Simulation summary

compound, theory, result
"Cu with 0.1% Zr, 130 nm grains and Σ5(310) boundaries", "PBE activation and segregation energies in a Korhonen-type stress, solute and void model", log10 of the lifetime in hours 6.39
Cu(0.102% Ag) with Σ5(310) grain boundaries and 80 nm grain size, "PBE activation and segregation energies in a Korhonen-type stress, solute and void model", log10 of the lifetime in hours 2.67
6 nm of TiN with Σ5(210) boundaries lined with Sc, PBE with saddles, log10 of the lifetime in hours 3.26; solution energy of copper 0.803 eV; migration barrier of copper 0.928 eV; boundary energy 1.66 J/m²
"Cu with 0.105% B, 120 nm grains and Σ5(310) boundaries", "PBE activation and segregation energies in a Korhonen-type stress, solute and void model", log10 of the lifetime in hours 2.75
Cu(0.39% Zr) with Σ5(310) grain boundaries and 30 nm grain size, "PBE activation and segregation energies in a Korhonen-type stress, solute and void model", log10 of the lifetime in hours 6.26
"Cu–In alloy (In content: 0.15%, crystallite size: 33 nm, grain boundary type: Σ5(100) twist)", "PBE activation and segregation energies in a Korhonen-type stress, solute and void model", log10 of the lifetime in hours 2.37
layer of TiN (thickness 4 nm) with Zr and Cl atoms along the Σ = 5 (210) CSL boundaries, PBE with saddles, log10 of the lifetime in hours 10.9; solution energy of copper 1.34 eV; migration barrier of copper 1.12 eV; boundary energy 0.034 J/m²